DFT results

Pd4NiCuSn2 [No. 47] / DFT-r2SCAN / lattice constant a 3.891 Å / lattice constant b 4.028 Å / lattice constant c 7.712 Å
cubic BAs [F-43m], Bi substituting for As, 1 in 27 / DFT-r2SCAN / lattice constant a 4.812 Å / mean distance from the doped site to its 4 nearest neighbours 2.254 Å / change in volume per atom 1.631 %
Zr5Pb3Sb [P63/mcm] / DFT-r2SCAN / lattice constant a 8.908 Å / lattice constant c 6.055 Å
Sn2Si5Ge7 [No. 119], antimony on the germanium site (site 1 of 4), 1 out of 14 / DFT-r2SCAN / lattice constant a 4.057 Å / lattice constant c 40.30 Å / mean distance from the doped site to its 4 nearest neighbours 2.609 Å / change in volume per atom 1.929 %
Pb4S3Se [R-3m], Sn substituting for Pb (next to 6 S), 1 in 16 / DFT-r2SCAN (remark: doubtful: the cells may differ in a second way, such as a distortion that only some of them made, so their differences needn't come from the stated change) / lattice constant a 4.259 Å / lattice constant c 41.76 Å / mean distance from the doped site to its 6 nearest neighbours 2.960 Å / change in volume per atom -0.003 %
SrPdAuAs2 [P4/nmm] / DFT-r2SCAN / lattice constant a 4.513 Å / lattice constant c 10.28 Å / density 8.582 g/cm³ / mean distance to the nearest neighbour 2.717 Å / shortest distance between two atoms 2.480 Å
Ti5Pt3 [No. 115] / DFT-r2SCAN / lattice constant a 4.961 Å / lattice constant c 5.065 Å
PtAgF6 [P-31c], O substituting for F, 8.33% O / DFT-r2SCAN / lattice constant a 5.015 Å / lattice constant c 9.905 Å / mean distance from the doped site to its nearest neighbour 1.838 Å / change in volume per atom -1.411 %
Ba2Sr2Ca3 [No. 2] / DFT-r2SCAN / lattice constant a 4.071 Å / lattice constant b 10.14 Å / lattice constant c 10.31 Å / density 2.597 g/cm³ / mean distance to the nearest neighbour 3.990 Å / shortest distance between two atoms 3.969 Å
Ta3W5 [No. 229], vanadium on the tantalum site, 1 out of 12 / DFT-r2SCAN / lattice constant a 6.402 Å / mean distance from the doped site to its 8 nearest neighbours 2.740 Å / change in volume per atom -0.794 %
D022 Pd3In, mercury on the indium site, 1 out of 8 / DFT-r2SCAN / lattice constant a 4.127 Å / lattice constant c 7.518 Å / mean distance from the doped site to its 12 nearest neighbours 2.847 Å / change in volume per atom 0.110 %
MnFe2Ni [No. 139] / DFT-PBEsol (remark: doubtful) / lattice constant a 3.455 Å / lattice constant c 7.151 Å
KGa3 [No. 22] / DFT-r2SCAN / lattice constant a 8.791 Å / lattice constant b 8.842 Å / lattice constant c 14.72 Å
SrYGa [P4/nmm] / DFT-r2SCAN / lattice constant a 5.141 Å / lattice constant c 7.391 Å
perovskite KZnF3 [Pm-3m], Na substituting for K, 1 in 8 / DFT-PBEsol / lattice constant a 4.050 Å / mean distance from the doped site to its 12 nearest neighbours 2.831 Å / change in volume per atom -0.612 %
TiV5W2 [No. 139], zirconium on the titanium site, 1 out of 4 / DFT-r2SCAN / lattice constant a 6.143 Å / lattice constant c 6.117 Å / mean distance from the doped site to its 8 nearest neighbours 2.699 Å / change in volume per atom 0.961 %